| Crystal | Space group | Theory | Result |
|---|---|---|---|
| RhCuAuZn | Pmmm | r2SCAN | orbital-resolved DOS at E_F for Rh 4d (eV⁻¹ per Rh atom) 1.29; orbital-resolved DOS at E_F for Cu 3d (eV⁻¹ per Cu atom) 0.25; orbital-resolved DOS at E_F for Au 5d (eV⁻¹ per Au atom) 0.13; orbital-resolved DOS at E_F for Zn 3d (eV⁻¹ per Zn atom) 0.010 |
| Rb4Y3InO8 | R-3m | r2SCAN | E_f -2.6 eV atom⁻¹ |
| C₁₃H₈Cu₂N₃O₄ | Cc | r2SCAN+rVV10 | E_f -0.2 eV atom⁻¹ |
| KGe₃TaO₉ | P6̄c2 | r2SCAN | average Bader charge of K 0.91 e; average Bader charge of Ge 2.53 e; average Bader charge of Ta 3.13 e; average Bader charge of O -1.29 e |